Simulation summary

- reaction Al(iPr-amd)Cl* → Al(iPr-amd)* + Cl* on Al/Co-terminated CoAl(110), iPr-amd: N,N'-diisopropylacetamidinate: r2SCAN+rVV10//rev-vdW-DF2 (remark: the same calculation in rev-vdW-DF2 missed its lab check; the program warned about an electronic state; the slab's lower magnetic state isn't used) reaction barrier measured from the adsorbed reactant 0.13 eV
- the reaction CH3C(C)CH2* → CH3C(C)CH* + H* on Ru(0001): RPBE//rev-vdW-DF2 reaction barrier measured from the adsorbed reactant 0.36 eV
- ligand dissociation step Al(C2H5)2(acac)(ad) → Al(C2H5)2(ad) + acac(ad) on the Al/Ni-terminated (110) face of NiAl, acac: acetylacetonate: rev-vdW-DF2 (remark: this method missed its lab check; DFT didn't follow the whole path) reaction barrier measured from the adsorbed reactant 1.15 eV, transition-state level on the energy profile, with the gas-phase reactant as zero 0.08 eV
- reaction Mo(CH2CHCH2)Cp(CO)2* → Mo(CH2CHCH2)(CO)2* + (Cp)* on Mo(110) precovered with 1.7 (Cp) per nm², cell cross-section 1.75 nm^2: optB88-vdW//rev-vdW-DF2 (remark: the same calculation in rev-vdW-DF2 missed its lab check on clean surfaces' barriers; an adsorbed state may be short-lived; a lower path may have been missed; only an estimate, as no saddle converged; DFT didn't follow the whole path) reaction barrier measured from the adsorbed reactant 2.58 eV
- reaction Ir(EtCp)(cod)* → Ir(cyclo[C(CHCH3)CHCHCHCH])(cod)* + H* on Ir(111), cod: 1,5-cyclooctadiene: rev-vdW-DF2 (remark: this method missed its lab check) reaction barrier measured from the adsorbed reactant 0.54 eV, transition-state level on the energy profile, with the gas-phase reactant as zero -0.80 eV
- reaction Al(CH3CH(CH2)CH3)3Cl* → Al(CH3CH(CH2)CH3)2Cl* + CH3CH(CH2)CH3* on Al-terminated θ-CuAl2(001): r2SCAN+rVV10//rev-vdW-DF2 (remark: the same calculation in rev-vdW-DF2 missed its lab check; only an estimate, as no saddle converged) reaction barrier measured from the adsorbed reactant 0.49 eV
- carbon-depositing step CCHCHCCHC* → CHCCHCHC* + C* on the (111) face of rhodium: optB88-vdW//rev-vdW-DF2 (remark: the same calculation in rev-vdW-DF2 missed its lab check) reaction barrier measured from the adsorbed reactant 1.23 eV
- dissociation of adsorbed CHCHCHC into adsorbed CHCHCH and adsorbed atomic carbon on the Si-terminated (111) surface of C54 TiSi2: rev-vdW-DF2 (remark: this method missed its lab check; the surface itself rearranges; the saddle has no imaginary mode on a rigid slab; the barrier may be too low, as DFT didn't follow the whole path) reaction barrier measured from the adsorbed reactant 1.39 eV